First-principles data

- KPt2Se3 [R-3m], Ir substituting for Pt (6-fold site), 1 in 8: PW91 (remark: doubtful: it includes the strain energy of another functional's geometry) substitution energy 0.93 eV
- CsAgF3 [I4/mcm], K substituting for Cs, 1 in 6: r2SCAN substitution energy 0.23 eV
- rhombohedral Li2NbBiO6 (lithium niobium bismuth oxide) [R3], molybdenum on the bismuth site, 1 in every 4 substituted: PBEsol (remark: doubtful) substitution energy -5.16 eV
- trigonal ordered In0.5Ga0.5Se0.5Te0.5 [P3m1], antimony on the tellurium site (next to 3 Ga), 1 in every 8 substituted: PBE+D3(BJ) substitution energy 1.06 eV
- tetragonal ordered Ge0.8Si0.2 [I-4m2], phosphorus on the silicon site, 1 in every 6 substituted: r²SCAN+rVV10 (remark: doubtful: it includes the strain energy of another functional's geometry) substitution energy 0.70 eV
- tetragonal SiAl7 [P4/mmm], tin on the silicon site, 1 in every 8 substituted: PBEsol substitution energy 0.47 eV
- trigonal Sn2SiGe3 [P3m1], aluminum on the tin site (next to 3 Ge and 1 Si), 1 in every 8 substituted: r2SCAN substitution energy -0.08 eV
- orthorhombic TiGeSi [F222], zinc on the silicon site, 1 in every 12 substituted: PBEsol substitution energy 0.99 eV
- rhombohedral ScGa2AlO6 (scandium gallium aluminum oxide) [R3], tin on the aluminum site, 1 in every 4 substituted: SevenNet-0 (machine-learned potential) substitution energy 4.58 eV
- trigonal Co-Ag-Al compound CoAg2Al3 [P3m1], cadmium on the aluminum site (site 3 of 3), 1 in every 12 substituted: LDA (remark: doubtful: it includes the strain energy of another functional's geometry) substitution energy 1.13 eV
- Ge2Si [C2/m], Ga substituting for Ge (next to 3 Ge and 1 Si), under +0.5% of biaxial strain in the (001) plane ({311} on the underlying cubic axes), 1 in 24: PBEsol substitution energy 0.18 eV
- Ge3Si3C2 [P3m1], Sb substituting for Ge (next to 1 Ge and 3 Si), 1 in 12: vdW-DF-cx (remark: doubtful: it includes the strain energy of another functional's geometry) substitution energy 1.26 eV
- monoclinic Ga3AsSb2 [Pm], tin on the gallium site (site 3 of 6), 1 in every 12 substituted: PBE (remark: doubtful: it includes the strain energy of another functional's geometry) substitution energy 0.68 eV
- γ-Si3N4, gallium on the silicon site (4-fold site), 1 in every 12 substituted: PBE+D3(BJ) (remark: doubtful: it includes the strain energy of another functional's geometry) substitution energy 3.33 eV
- monoclinic SnSi2O6 [C2], aluminum on the tin site, 1 in every 4 substituted: PBE substitution energy -2.15 eV
- Sb2S3 [R-3m], As substituting for S (3-fold site), 1 in 21: LDA substitution energy 0.90 eV